Simulation summary

1. Cu2ZnI4 (P-42m), neutral Cu-on-Zn antisite, 28-atom cell: r2SCAN meta-GGA mean radial displacement of the defect's first coordination shell (positive outward) -0.032 Å, maximum displacement of a host atom from its unrelaxed position 0.050 Å
2. alpha-gallium oxide, $\mathrm{Ge_{O}}$ center, on 1 of 24 sublattice sites: r2SCAN meta-GGA (remark: doubtful: a label or description may not fit the structure that was computed) average distance from the dopant site to its 4 nearest neighbors 2.205 Å
3. Al3 Ce1 In5 Pd2 (Cm): HSE06 hybrid DFT magnetization M 0.09 μB/atom
4. Mg3 Pd4 Ta1(110) slab (P4/mmm), 8.3 Å thin film: HSE06 hybrid DFT mean density of states in a window of roughly ±0.2 eV centred on E$_{F}$ 0.436 states/eV per atom
5. Cd2 Hg1 Mg3 Te6 (Cm): GW (G0W0 from HSE06) calculated energy band gap 2.18 eV
6. Cl1 Hg1 I2 (P1), $\mathrm{Te_{I}}$ center (site 3 of 4), on 1 of 16 sublattice sites: r2SCAN+D3(BJ) net μ$_{spin}$ per cell 1 Bohr magnetons, largest atomic spin magnetic moment 0.409 Bohr magnetons
7. Hf1 Rh2 Zn1 (P4/mmm), neutral $\mathrm{V_{Zn}}$ center, 32-atom supercell: rev-vdW-DF2 mean density of states in a window of roughly ±0.4 eV centred on E$_{F}$ 0.209 states/eV per atom
8. Al5 Ir1 Rh4 (P4/mmm): r2SCAN meta-GGA mean density of states in a window of roughly ±0.2 eV centred on E$_{F}$ 0.222 states/eV per atom
9. Cu3 O8 P2 (R3), $\mathrm{Sn_{P}}$ center (site 1 of 2), on 1 of 4 sublattice sites: TASK (remark: not the ground state) net μ$_{spin}$ per cell 3 Bohr magnetons, largest atomic spin magnetic moment 0.654 Bohr magnetons
10. Al2 Te6 Zn3 (R3): r2SCAN meta-GGA cell parameter a 7.428 Å, unit cell dimension c 21.01 Å, D$_{calc}$ 5.040 g/cc, mean distance to the closest neighbouring atom 2.617 Å, average distance between Zn and its 4 nearest neighbours 2.658 Å
11. C2 N4 Nb5 W1 (P3m1), $\mathrm{B_{N}}$ center (site 4 of 4), on 1 of 16 sublattice sites: HSE06 hybrid DFT substitution energy E$_{sub}$ 3.67 eV
12. Mg15Bi (P-6m2), neutral N interstitial, 32-atom cell, Bi-rich: DFT (PBEsol) E$_{f}$ -1.73 eV
13. H4 I2 Mg1 O2 (C2/m): DD-r2SCANH calculated largest energy gap near the Fermi level 6.435 eV, calculated E$_{gap}$ (HOMO-LUMO) 6.435 eV
14. InBiS2 (Cm): r2SCAN+rVV10+SOC (remark: doubtful: the gap is so narrow that the bands may be crossed or inverted) calculated energy band gap 0.02 eV
15. Al2 In1 Pd8 (C2/m): HSE06 hybrid DFT mean density of states in a window of roughly ±0.4 eV centred on E$_{F}$ 0.280 states/eV per atom
16. Ga2 In1 Rh1 Sc4 (R$\bar{3}$m): HSE06 hybrid DFT mean density of states in a window of roughly ±0.2 eV centred on E$_{F}$ 0.351 states/eV per atom